We ran BEEF-vdW on La3Ni (Pnma, no. 62) and found that its net spin moment is 0.00 μB per atom.